Calculated properties

At the SevenNet-l3i5 (machine-learned potential) level, InAl2As3 in P3m1 (+1.6% uniaxial strain along [0001]) shows a lowest ω_opt(Γ) (< 0 if imaginary) of 52.44 1/cm.
According to PBE, Co₆Nb₇ μ phase (-0.5% uniaxial strain parallel to [0001]) has a D(E) averaged from about 0.4 eV below to about 0.4 eV above EF of 1.046 states/eV per atom.
At the PBE level, MnFe2Co3Ni6 in Pmm2 (remark: doubtful: it includes the strain energy of another functional's geometry) shows a formation energy of -0.04 eV per atom.
According to PBEsol, CuNi in Pm3̄m (remark: doubtful) has a D(E) averaged from about 0.2 eV below to about 0.2 eV above EF of 1.215 states/eV per atom and a spin polarisation in the vicinity of the Fermi level of -45.83 %.
At the PBE+D3(BJ) level, Ga₄SSe₃ in P3m1 shows a formation energy of -0.60 eV per atom.
According to PBE, O₆ScSr₂Ta in P4/mmm (remark: doubtful) has a hole conductivity effective mass (directional harmonic mean) of 1.491 m_0.
According to PBE, HfNbO₈Si₂ in P2 (-1.2% uniaxial strain parallel to [100]) (remark: doubtful: the average over energy may be far from the value at the Fermi level itself, and can even change the other way) has a D(E) averaged from about 0.4 eV below to about 0.4 eV above EF of 0.309 states/eV per atom.
According to GFN1-xTB (tight binding), MoNbS₂Se₂ in P3m1 ((0001) in-plane biaxial strain of -0.8%) has a D(E) averaged from about 0.2 eV below to about 0.2 eV above EF of 0.766 states/eV per atom, an energy relative to the unstrained structure of 0.951 meV/atom and a direction-averaged in-plane stress σip (positive for tension) of -1.201 GPa.
According to r²SCAN, AlN₄ScY₂ in P2/m (4 GPa) has a unit cell dimension a of 5.615 Å, a b of 3.240 Å, a unit-cell edge length c of 5.646 Å, a calculated density of 5.264 g/cm3, an average nearest-neighbor distance of 2.248 Å and a min. Sc–1NN distance of 2.240 Å.
According to MACE-MPA-0 (machine-learned potential), Mg2HfZrO6 in Fm-3m has a formation energy of -2.66 eV per atom.
According to GW (G0W0 from PBE), lead titanate (PbTiO₃) in R3m (lattice parameters set to BaTiO₃ values) (remark: doubtful: the step to a band edge, which was taken from another method's bands, may not hold here) has a calculated Eg^dir of 3.981 eV.
According to GW (G0W0 from PBE), Sr2ZnN2 in I4/mmm (+2% biaxial strain in the (100) plane) has a calculated band gap of 1.42 eV.
At the PET-OMat-S (machine-learned potential) level, GePb₂Si in R3m shows a lowest ω_opt(Γ) (< 0 if imaginary) of 36.94 1/cm.
At the LDA level, InSb₃Te₆ in R3m (remark: doubtful: it includes the strain energy of another functional's geometry) shows a formation energy of -0.16 eV per atom.
According to PBEsol, Br₃Cs₂I₃Pb₂ in Pmmm (2 GPa) has a unit cell dimension a of 5.691 Å, a b of 5.908 Å, a unit-cell edge length c of 12.20 Å, a calculated density of 5.267 g/cm3, an average nearest-neighbor distance of 3.155 Å and a min. Cs–1NN distance of 4.090 Å.
At the revPBE level, CrGa₂O₄ in Fd3̄m (remark: not the ground state) shows a magnetization M of 0.00 Bohr magnetons per atom.
At the PBE level, GeHfO₈Si₂ in R3m shows a calculated density of 2.843 g/cm3, an average nearest-neighbor distance of 1.657 Å, a unit cell dimension a of 5.602 Å, a unit-cell edge length c of 28.06 Å and an average Hf-site bond length (4 nearest neighbors) of 1.919 Å.
At the PBE level, Hf₂O₈TiZr in Pmm2 shows a formation energy of -3.31 eV per atom.
According to HSE06, GaIn₃Se₂Te₂ in P3m1 ((0001) in-plane biaxial strain of +0.5%) has a calculated Eg^dir of 0.783 eV.
At the PBE level, N₃NbTa₂ in P6̄m2 (+1.6% uniaxial deformation along [11̄00], cell otherwise fixed) shows a calculated band gap of 0.00 eV.
According to BLYP, HfO₄Sn in P4̄m2 has a formation energy of -2.48 eV per atom.
At the PBE level, CoAsP in P21 (-2.4% biaxial strain in the (001) plane) (remark: doubtful) shows a direction-averaged in-plane stress σip (positive for tension) of -9.086 GPa.
According to optB88-vdW, Li2Ga2SSe3 in P3m1 (remark: doubtful: it includes the strain energy of another functional's geometry) has a formation energy of -0.55 eV per atom.
According to PBEsol, MoO₉W₂ in P3̄m1 ((112̄0) in-plane biaxial strain of +2.4%) has a unit cell dimension a of 5.451 Å, a unit-cell edge length c of 6.742 Å, a calculated density of 5.944 g/cm3, an average nearest-neighbor distance of 1.889 Å, a min. O–1NN distance of 1.876 Å and a longest O–neighbour distance in the first coordination sphere of 2.005 Å.